Simulation summary

compound	case	functional	aluminum-27 nuclear quadrupole coupling eQV_zz/h [MHz]	net unpaired spin inside the atomic Voronoi polyhedron [electrons]
2H-aluminium nitride	W$_\text{Al}$ center, charge +2, spin 1/2, about Cs symmetry, nucleus: Al with 4 N at 1.86 to 1.94 Å, 3.08 Å from the atom with the most spin	DD-PBE0 on HSE06 geometries	8.57	0.011